r2SCAN meta-GGA gives Cd2SiO4 [Fddd] a density ρ of 6.01 g/cc and an atomization energy per atom of 4.67 eV per atom.
r2SCAN+U predicts that LiCoGeO4 [Imma] (no spin) has a density ρ of 5.16 g/cc.
r2SCAN+U gives MnB2O4 [C2, monoclinic] a density ρ of 3.30 g/cc.
r2SCAN meta-GGA predicts that K4Nb3O8(OH)2 [Amm2] has a density ρ of 4.27 g/cc, a decomposition energy ΔE_d (compound minus competing phases) of 18 meV atom⁻¹, an atomization energy per atom of 5.34 eV per atom and a density of states at the Fermi level of 0.16 per eV per atom.
r2SCAN+U predicts that FeCrSeO6 [P312] has a density ρ of 5.29 g/cc.
As measured, BaGa2Se4 (SrAl2Se4 type, Cccm) has a density of 4.78 g/cm³ (directly measured density). r2SCAN meta-GGA predicts that BaGa2Se4 [I422, tetragonal] has a density ρ of 4.81 g/cc, a decomposition energy ΔE_d (compound minus competing phases) of 9 meV atom⁻¹ and an atomization energy per atom of 3.82 eV per atom.
r2SCAN meta-GGA gives Ni2TaAl [Fm-3m] a density ρ of 10.34 g/cc, an atomization energy per atom of 5.69 eV per atom and a density of states at the Fermi level of 0.51 per eV per atom.
r2SCAN meta-GGA gives CaTa2O6 [Pmc21] a density ρ of 7.12 g/cc, a decomposition energy ΔE_d (compound minus competing phases) of 28 meV atom⁻¹ and an atomization energy per atom of 7.16 eV per atom.
r2SCAN meta-GGA predicts that D019 Fe3Ga has a density ρ of 8.07 g/cc, a decomposition energy ΔE_d (compound minus competing phases) of 38 meV atom⁻¹, an atomization energy per atom of 4.30 eV per atom and a density of states at the Fermi level of 0.49 per eV per atom.
GGA-PBE gives Rb3Mo2Cl9 [R3m] a density ρ of 3.12 g/cc, a decomposition energy ΔE_d (compound minus competing phases) of 9 meV atom⁻¹ and an atomization energy per atom of 3.44 eV per atom.
r2SCAN meta-GGA predicts that Co2Al3Si3 [I-4m2, tetragonal] has a density ρ of 4.00 g/cc, an atomization energy per atom of 4.52 eV per atom and a density of states at the Fermi level of 0.47 per eV per atom.
r2SCAN meta-GGA predicts that TlMo4O6 [P4/mbm] has a density ρ of 8.30 g/cc, an atomization energy per atom of 5.50 eV per atom and a density of states at the Fermi level of 0.26 per eV per atom.
Experimentally, MnSb2S4 (Pnma) has a density of 4.512 g/cm³ (single crystal, 295 K, X-ray density, single-crystal X-ray diffraction). r2SCAN+rVV10 gives monoclinic MnSb2S4 a density ρ of 4.31 g/cc, a decomposition energy ΔE_d (compound minus competing phases) of 2 meV atom⁻¹ and an atomization energy per atom of 3.59 eV per atom.
r2SCAN+rVV10 gives IrTeI [P2_1/c, monoclinic] a density ρ of 9.04 g/cc, a decomposition energy ΔE_d (compound minus competing phases) of 129 meV atom⁻¹ and an atomization energy per atom of 3.98 eV per atom.
r2SCAN meta-GGA gives Sr2Sb [P-62m] a density ρ of 4.38 g/cc, a decomposition energy ΔE_d (compound minus competing phases) of 108 meV atom⁻¹, an atomization energy per atom of 3.02 eV per atom and a density of states at the Fermi level of 0.48 per eV per atom.
GGA-PBE gives Sr2FeO3Cl [P4/nmm] a density ρ of 4.59 g/cc, a decomposition energy ΔE_d (compound minus competing phases) of -13 meV atom⁻¹ and an atomization energy per atom of 4.99 eV per atom.
r2SCAN meta-GGA gives LuRhB [I41md] a density ρ of 10.37 g/cc, a decomposition energy ΔE_d (compound minus competing phases) of 210 meV atom⁻¹, an atomization energy per atom of 5.98 eV per atom and a density of states at the Fermi level of 0.71 per eV per atom.
r2SCAN meta-GGA gives RbBaAlF6 [P6_3mc, hexagonal] a density ρ of 4.57 g/cc, a decomposition energy ΔE_d (compound minus competing phases) of -4 meV atom⁻¹ and an atomization energy per atom of 5.15 eV per atom.
r2SCAN meta-GGA predicts that AgLaTi2O6 [R32, rhombohedral] has a density ρ of 6.25 g/cc, a decomposition energy ΔE_d (compound minus competing phases) of 46 meV atom⁻¹ and an atomization energy per atom of 6.30 eV per atom.
r2SCAN meta-GGA predicts that Na2Li2PbO4 [C2, monoclinic] has a density ρ of 5.51 g/cc, a decomposition energy ΔE_d (compound minus competing phases) of 34 meV atom⁻¹ and an atomization energy per atom of 3.78 eV per atom.
r2SCAN meta-GGA gives Ra2RuH6 [Fm-3m] a density ρ of 6.60 g/cc, a decomposition energy ΔE_d (compound minus competing phases) of -236 meV atom⁻¹ and an atomization energy per atom of 3.17 eV per atom.
r2SCAN meta-GGA predicts that K2NiCl2F2 [I4/mmm, tetragonal] has a density ρ of 3.05 g/cc, a decomposition energy ΔE_d (compound minus competing phases) of 17 meV atom⁻¹ and an atomization energy per atom of 3.78 eV per atom.
r2SCAN meta-GGA predicts that RbScOsO6 [P312, trigonal] has a density ρ of 4.56 g/cc and an atomization energy per atom of 5.24 eV per atom.
r2SCAN+U gives Rb2MnO3 [Cmcm] a density ρ of 4.52 g/cc.